[r²SCAN] LaYPd2 in P4/mmm, substitutional Ag impurity at the Pd site, 1 in 16: a = 3.567 Å, length of lattice vector c = 7.273 Å, doped-site bond distance d_avg, averaged over the 13 nearest neighbours = 3.284 Å, relative change in volume per atom = 0.796 %
[PBEsol] LaPd2Al4Si in P4/nmm, substitutional Ga impurity at the Si site, 1 in 4: energy of substitution = 0.4 eV
[HSE06] Nb3WMo2 in Cmmm, neutral Nb antisite on the Mo site, 24-atom cell, from the pure elements (remark: doubtful: it includes the strain energy of another functional's geometry): defect formation energy = 0.3 eV
[HSE06+D3(BJ)] HfPt4Se10 in P-3m1, neutral Se self-interstitial, 45-atom cell: mean density of states in a window of roughly ±0.4 eV centred on E_F = 0.114 states/eV per atom
[PBEsol] CrPt3 in P63/mmc: E_form = -0.2 eV atom⁻¹
[HSE06] MgZn2WN4 in I-42m, (100) face, 9.4 Å film: theoretical E_g = 1.3 eV
[LDA] Sc2GeTe in P63/mmc: mean density of states in a window of roughly ±0.2 eV centred on E_F = 0.223 states/eV per atom
[rev-vdW-DF2+U] BaCaCuBiO5 in P4mm: mean density of states in a window of roughly ±0.4 eV centred on E_F = 0.234 states/eV per atom, spin polarisation in the vicinity of the Fermi level = -4.55 %, maximum local spin moment = 0.043 μ_B
[r²SCAN] Fe6PdNi5 in Cmmm, (010) face, 10.6 Å film: surface energy γ = 2.6 J m-2
[PET-OMat-S (machine-learned potential)] Ta2TiNb3W8Cr2 in Pm: G_VRH = 74.58 GPa, aggregate Young's modulus Y (VRH) = 202.2 GPa, maximum phonon frequency at Γ (simulation cell) = 273.1 cm⁻¹, mixing energy relative to TaNb2W4Cr and TaTi2W4Cr in the R-3m structure = -3.799 meV per atom, Poisson's ratio (Voigt–Reuss–Hill average) = 0.356, polycrystalline longitudinal elastic wave velocity v_l = 4.800 km/s
[HSE12s] Heusler-type trimanganese silicide: mean density of states in a window of roughly ±0.4 eV centred on E_F = 0.471 states/eV per atom, spin polarisation in the vicinity of the Fermi level = -60.31 %, maximum local spin moment = 4.371 μ_B [experiment: ordered moment 0.19 μB (DO3, for Mn, A,C site)]
[r²SCAN] Pb2ZrTiO6 (lead zirconate titanate 50/50) in R3m, substitutional Sb impurity at the Pb site (site 2 of 2), 1 in 8: theoretical largest energy gap near the Fermi level = 2.938 eV, theoretical highest occupied to lowest unoccupied eigenvalue gap = 0.000 eV
[DD-r2SCANH] zincite (zinc monoxide), substitutional Au impurity at the Zn site, 1 in 18 (remark: doubtful): theoretical largest energy gap near the Fermi level = 1.861 eV [experiment: undoped ZnO (P63mc): band gap 3.44 eV (0 K, direct)]
[HSE12] SrY2Te4 in Cmcm, (110) surface, 8.3 Å film: ionization energy = 5.9 eV
[PBEsol] IrPtGe4, thin film exposing the (110) face, about 8 Å thick, with Ru for the outermost Ir: vacuum work function = 4.7 eV
[optPBE-vdW] PbCuF4 in C2/m (remark: doubtful): directionally averaged hole effective mass (harmonic mean) = 2.006 m₀
[HSE06+D3(BJ)] TaW2S3Se3 in Cm, two-dimensional structure, 3 layers (remark: doubtful): vacuum work function = 5.4 eV
[HSE06] CsLi2Sb in Pmmn: theoretical E_g = 1.4 eV
[r²SCAN] KLi6IrO6 in R-3m, neutral Li vacancy defect, 28-atom cell: mean density of states in a window of roughly ±0.4 eV centred on E_F = 0.173 states/eV per atom, spin polarisation in the vicinity of the Fermi level = -94.09 %, total magnetic moment per cell = 5 μ_B, maximum local spin moment = 1.275 μ_B
[HSE06] In3GaN2As2 in Amm2, neutral N-on-As antisite, 32-atom cell: mean density of states in a window of roughly ±0.4 eV centred on E_F = 0.078 states/eV per atom
[vdW-DF2] Nb4GeC2Sb in P-6m2, (11-20) face, 6.5 Å film (remark: doubtful: it includes the strain energy of another functional's geometry): surface energy γ = 1.6 J m-2
[PET-OMAD-S (machine-learned potential)] HfTa5N6 in P-3m1, neutral N self-interstitial, 48-atom cell, from the pure elements: defect formation energy = 3.1 eV
[r²SCAN] Nb2VMoCr8 in P-4m2: mean density of states in a window of roughly ±0.4 eV centred on E_F = 1.163 states/eV per atom, mixing energy relative to NbVCr4 and NbMoCr4 in the F-43m structure = 0.078 meV per atom
[HSE06] Ir (iridium) in I4/mmm, substitutional Re, 1 in 36: energy of substitution = -0.9 eV